[PBE0-D3(BJ)//ωB97X-D3(BJ)] reactant complex of the gas-phase oxidative addition Cu(hfac) + SiH2Cl2 → CuH(SiHCl2)(hfac), singlet; hfac: hexafluoroacetylacetonate (remark: not checked against measurements): enthalpy change from the free reactants at 298 K = -71.5 kJ/mol
[r²SCAN] amorphous In-Zn oxide (In:Zn = 1:1), O atom (bonded to 3 In at 2.08 to 2.13 Å), defect-free, quenched sample 6 (remark: such values missed their lab check; a learned potential made the glass): ¹⁷O NMR quadrupolar coupling parameter C_Q = 5.24 MHz, EFG asymmetry parameter η = 0.22
[PBEsol ΔSCF on r2SCAN+rVV10 geometries] hydroxylated monoclinic HfO2(-111), with 2.3 terminal OH and 2.3 bridging OH per nm², C atom (bonded to O and Cr, and to O of the surface) of intact adsorbed Cr(CO)6, coverage 0.76 per nm² (remark: its lab check passed, but had no case like this; a bond of the surface opens; less sure, as electrons probably drifted into a level that the hole pulls down): EB(C 1s) (adsorbate-free surface E_vac = 0, calibrated to one experimental line) = 292.37 eV
[rev-vdW-DF2] Ni at one Ti site 0.2 Å deep in the TiN(100) slab (remark: this method missed its lab check on pure metals; run without spin, though it may be magnetic): substitutional formation energy referenced to ferromagnetic solid Ni and to solid Ti = 4.23 eV, segregation energy relative to the equivalent site 4.2 Å below the surface (negative if this site is favored) = -0.30 eV
[HSE06 on r2SCAN geometries] amorphous Ga2O3, Ga atom (bonded to 5 O at 1.87 to 1.98 Å) (the lower in coupling of 2 such), defect-free, quenched sample 6 (remark: such values missed their lab check; a learned potential made the glass): nuclear quadrupole coupling constant C_Q of ⁷¹Ga = -15.5 MHz
[CCSD(T)//ωB97X-D3(BJ)] bimolecular gas-phase exchange AlH(CH₃)Cl + AlH₃ → AlH₂Cl + AlH₂(CH₃) (remark: not checked against measurements): ΔH of reaction at 298 K = 4.8 kJ/mol
[PBEsol on r2SCAN geometries] CuAl2 [I4/mcm], Co migration by the vacancy mechanism, starting from Co on Al's site and a vacancy of Al, whose lowest pair has Co moved to Cu's site (remark: the same calculation in r2SCAN missed its lab check): diffusion activation energy at constant vacancy concentration = 0.72 eV
[HSE06 on r2SCAN geometries] interstitial W in amorphous TiO₂, energetically preferred site of each cell, arithmetic mean over cells (remark: not checked against measurements; a learned potential made the glass; charge or spin leaves the guest in some cells; a charge between them is left out, as it didn't stay on the guest): trap level Et − Ev (6+/4+) = 3.19 eV